DFT results

Cu2YZn (space group Pnma), neutral missing Cu atom (9-fold site), 32-atom cell, chemical potentials of the pure elements by DFT (r2SCAN) => formation energy E_f 0.69 eV
AlRuU (space group P-62m), neutral native Al interstitial, 27-atom cell, chemical potentials of the pure elements by SevenNet-0 (machine-learned potential) (remark: doubtful: a label or description may not fit the structure that was computed) => formation energy E_f -0.02 eV
BrH2Lu, neutral missing Br atom in a sheet, 32-atom cell, chemical potentials of the pure elements by DFT (PBEsol) => formation energy E_f 3.70 eV
Hf4CuGa (space group P4/mcc), neutral B interstitial, 24-atom cell, from the pure elements by rev-vdW-DF2 (remark: doubtful: it includes the strain energy of another functional's geometry) => formation energy E_f -0.01 eV
Pt2CuZn (space group I4/mmm), neutral Pt-on-Cu antisite, 32-atom cell, from the pure elements by PET-OMAD-S (machine-learned potential) => formation energy E_f 0.53 eV
Br6Li3Lu (space group C2), neutral missing Li atom (site 3 of 3), 30-atom cell, chemical potentials of the pure elements by optB88-vdW (remark: doubtful: it includes the strain energy of another functional's geometry) => formation energy E_f 4.15 eV
Au2Pd5Sb (space group C2/m), neutral O interstitial, 32-atom cell, chemical potentials of the pure elements by DFT (LDA) (remark: doubtful: it includes the strain energy of another functional's geometry) => formation energy E_f 0.04 eV
Cu2Mg3P4Zn2 (space group P-3m1), neutral Cu on the Zn site, 33-atom cell, chemical potentials of the pure elements by hybrid DFT (HSE06) (remark: doubtful: it includes the strain energy of another functional's geometry) => formation energy E_f 0.11 eV
CsMg2RbSb2 (space group P4mm), neutral missing Mg atom, 24-atom cell, chemical potentials of the pure elements by DFT (r2SCAN) (remark: doubtful) => formation energy E_f 2.69 eV
C4Hf2TiW (space group R3m), neutral missing C atom (next to 3 Hf and 3 Ti), 32-atom cell, chemical potentials of the pure elements by DFT (PBEsol) => formation energy E_f 1.04 eV
CdSeTe4Zn4 (space group Cm), neutral missing Te atom (site 1 of 4), 30-atom cell, chemical potentials of the pure elements by r2SCAN+SOC (remark: doubtful: it includes the strain energy of another functional's geometry) => formation energy E_f 3.17 eV
Cu2InAlS2Se2 (space group C2), neutral Al vacancy, 32-atom cell, from the pure elements by DFT (PBEsol) => formation energy E_f 3.41 eV
CoNaO6WY (space group P21), neutral Y on the Na site, 40-atom cell, chemical potentials of the pure elements by DFT (r2SCAN) => formation energy E_f -2.42 eV
Hf4Se7Te (space group P3m1), neutral Te interstitial, 36-atom cell, from the pure elements by optB88-vdW (remark: doubtful: it includes the strain energy of another functional's geometry) => formation energy E_f 2.74 eV
TiNi3Si4 (space group Pm), neutral Ni-on-Ti antisite, 32-atom cell, from the pure elements by DFT (r2SCAN) => formation energy E_f -0.17 eV
Y3Cu4Si2 (space group C2/m), neutral Cu vacancy (next to 1 Cu and 2 Si), 27-atom cell, from the pure elements by DFT (r2SCAN) => formation energy E_f 1.29 eV